First-principles data

[r2SCAN+rVV10] Sr₂Pd₂In [No. 15]: net magnetization = 0.00 Bohr magnetons per atom
[r2SCAN+U] Mg₂CoTa₂O₈ [No. 15] (remark: the magnetic order is undecided): net magnetization = 0.23 Bohr magnetons per atom
[r2SCAN meta-GGA] CeRu₂Ge₂ [No. 139]: net magnetization = 0.19 Bohr magnetons per atom [measured: saturation moment per atom = 0.43 μB]
[r2SCAN meta-GGA] CuMg₂₆Se₂₇ [No. 225]: net magnetization = 0.02 Bohr magnetons per atom
[r2SCAN meta-GGA] MoMn₁₆Rh₁₅Si₁₆ [No. 8] (remark: the magnetic order is undecided): net magnetization = 1.25 Bohr magnetons per atom
[r2SCAN+rVV10] Cu₃InSb₂ [No. 63]: net magnetization = 0.00 Bohr magnetons per atom
[r2SCAN meta-GGA] SrMg2In2 [I4/mmm]: net magnetization = 0.00 Bohr magnetons per atom
[r2SCANh] Lu₆In₅GaO₁₈ [No. 8]: net magnetization = 0.00 Bohr magnetons per atom
[r2SCAN meta-GGA] TiNb₇Si₈O₃₂ [No. 121] (remark: the magnetic order is undecided): net magnetization = 0.15 Bohr magnetons per atom
[r2SCAN+rVV10] ZrNbB₂ [No. 38]: net magnetization = 0.00 Bohr magnetons per atom
[r2SCAN meta-GGA] Ba₂Rh₃ [No. 64]: net magnetization = 0.00 Bohr magnetons per atom
[r2SCAN+rVV10] LuRhGe [No. 62]: net magnetization = 0.00 Bohr magnetons per atom